{"formula": "BaSr2BiI3", "sg": "P4/mmm", "xc": "hybrid DFT (HSE06)", "net magnetic moment μ [Bohr magnetons per atom]": 0.00}
{"formula": "Lu2TiO5", "sg": "Cmcm", "xc": "hybrid DFT (HSE06)", "formation energy from the elements [eV atom⁻¹]": -3.48}
{"formula": "MgCd3Sb8Si2Br16", "sg": "P3m1", "xc": "r2SCAN+rVV10", "net magnetic moment μ [Bohr magnetons per atom]": 0.00}
{"formula": "BaLa2ZnO5", "sg": "I4/mcm", "xc": "DFT (r2SCAN)", "density [g/cm3]": 6.74, "formation energy ΔEcp relative to the most competing phases [meV per atom]": -18, "E_coh per atom [eV atom⁻¹]": 5.90}